First-principles data

Task: estimate the PBEsol on r2SCAN+rVV10 geometries result for rutile TiO2 with 1 Sc for Ti and 1 Ta for Ti in 16 formula units (lowest arrangement found, stress-free, space group Fmm2, the ideal rutile cell's axes a ≤ b) (remark: not checked against measurements; its symmetry isn't settled).
Answer: avg. Sc Born effective charge (BEC, aa component) 4.44 e, mean Born effective charge Z*$_{bb}$ of Sc 4.44 e, ⟨Z*$_{cc}$⟩ of Sc 5.18 e, avg. O Born effective charge (BEC, aa component) -3.08 e, mean Born effective charge Z*$_{bb}$ of O -3.08 e and ⟨Z*$_{cc}$⟩ of O -3.70 e

Task: estimate the PBEsol on r2SCAN+rVV10 geometries result for anatase-type TiO$_{2}$ containing 2 interstitial Li and 2 Ti-site Sc for every 8 formula units (lowest-energy configuration found, relaxed to zero stress, space group P$\bar{1}$, parent anatase axes with a ≤ b) (remark: not checked against measurements; functionals give different space groups).
Answer: avg. Sc Born effective charge (BEC, aa component) 4.86 e, mean Born effective charge Z*$_{bb}$ of Sc 3.98 e, ⟨Z*$_{cc}$⟩ of Sc 3.99 e, avg. Ti Born effective charge (BEC, aa component) 5.94 e, mean Born effective charge Z*$_{bb}$ of Ti 6.09 e and ⟨Z*$_{cc}$⟩ of Ti 5.31 e

Q: What does PBEsol on r2SCAN+rVV10 geometries give for scandium- and fluorine-doped TiO$_{2}$ anatase (2 Sc in place of titanium and 2 F in place of oxygen in 8 formula units) (lowest-energy configuration found, relaxed to zero stress, space group C2/m, parent anatase axes with a ≤ b) (remark: not checked against measurements)?
A: The avg. Sc Born effective charge (BEC, aa component) is 3.92 e, the mean Born effective charge Z*$_{bb}$ of Sc is 4.53 e, the ⟨Z*$_{cc}$⟩ of Sc is 4.77 e, the avg. Ti Born effective charge (BEC, aa component) is 5.77 e, the mean Born effective charge Z*$_{bb}$ of Ti is 6.23 e and the ⟨Z*$_{cc}$⟩ of Ti is 4.65 e.

Q: What does PBEsol on r2SCAN+rVV10 geometries give for perovskite SrTiO3 with 1 Sc for Ti and 1 interstitial H in 4 formula units (lowest arrangement found, stress-free, space group P1, pseudocubic axes a ≤ b ≤ c) (remark: not checked against measurements)?
A: The avg. Sc Born effective charge (BEC, aa component) is 5.14 e, the mean Born effective charge Z*$_{bb}$ of Sc is 3.90 e, the ⟨Z*$_{cc}$⟩ of Sc is 5.16 e, the avg. O Born effective charge (BEC, aa component) is -3.05 e, the mean Born effective charge Z*$_{bb}$ of O is -2.73 e and the ⟨Z*$_{cc}$⟩ of O is -2.76 e.